## Fe2SnBiO6 (R3), neutral Fe vacancy (3-fold site), 40-atom cell, from the pure elements
PBEsol results
remark: not the ground state
E$_{f}$: 0.58 eV

## La$_{5}$TlSe$_{4}$ (I4/m)
r2SCAN results
cell parameter a: 9.827 angstrom
unit-cell edge length c: 6.192 angstrom
mass density: 6.747 g/cc
mean nearest-neighbour (NN) spacing: 3.074 angstrom
mean bond length at the Se site for 6-fold coordination: 3.095 angstrom

## MgZr3Co4 (C2/m)
r2SCAN results
net magnetic moment μ: 0.30 Bohr magnetons per atom

## Hf2WSi3C6 (P3m1), Ga substituting for Si (site 2 of 3), 1 in 9
HSE06 results
mean density of states in a window of roughly ±0.4 eV centred on E$_{F}$: 0.098 states/eV per atom

## BaIrO$_{3}$ (barium iridate) (C2/c)
HSE06 results
mean density of states in a window of roughly ±0.4 eV centred on E$_{F}$: 0.408 states/eV per atom

## TiMo2TaSi4 (Pmm2), W substituting for Mo (next to 2 Mo, 6 Si and 4 Ta), 1 in 8
r2SCAN results
mean density of states in a window of roughly ±0.4 eV centred on E$_{F}$: 0.439 states/eV per atom

## L12 VCo$_{3}$, ruthenium at the vanadium position (Ru$_\text{V}$), 1 in every 8 substituted
HSE06 results
substitution energy: 3.06 eV

## UReB$_{4}$ (Cmmm)
r2SCAN results
cell parameter a: 7.280 angstrom
unit cell dimension b: 9.320 angstrom
unit-cell edge length c: 3.599 angstrom
mass density: 12.72 g/cc
mean nearest-neighbour (NN) spacing: 1.977 angstrom
minimum interatomic distance: 1.730 angstrom

## BeZn$_{4}$Se$_{3}$Te$_{2}$(100) surface (Imm2), 8.1 Å thick film
PBEsol results
ionization potential (IP): 5.31 eV

## MgIrGe(001) surface (P4/nmm), 12.3 Å thick film
HSE06 results
theoretical bandgap: 0.00 eV

## LiO$_{8}$ (P$\bar{1}$), sodium at the lithium position (Na$_\text{Li}$), 1 in every 4 substituted
r2SCAN results
remark: doubtful: it includes the strain energy of another functional's geometry
substitution energy: 0.19 eV

## MgPbSe$_{2}$(11$\bar{2}$0) surface (R3m), 12.0 Å thick film
LDA results
theoretical bandgap: 1.48 eV

## CoCrO$_{4}$ (cobalt chromate) (Cmcm), (110) face, 8.9 Å thick film
r2SCAN+rVV10 results
net magnetic moment μ: 0.67 Bohr magnetons per atom

## SrCuO$_{6}$I (P312), neutral interstitial hydrogen (H$_\text{i}$), 27-atom host supercell
HSE06 results
remark: doubtful: two programs disagree under PBEsol
theoretical widest DOS gap near the Fermi level E$_{F}$: 2.301 eV
theoretical ε(lowest unoccupied) − ε(highest occupied): 2.301 eV
total spin moment m$_{s}$ of the cell: 5 Bohr magnetons
max. atomic spin moment m$_{s}$: 1.105 Bohr magnetons

## ScZr$_{2}$Zn$_{3}$ (P4/mmm)
PBEsol results
bulk modulus K: 105 GPa

## BaZnIn(010) surface (C2/m), 5.0 Å thick film
LDA results
remark: doubtful: it includes the strain energy of another functional's geometry
specific surface energy: 0.85 J m-2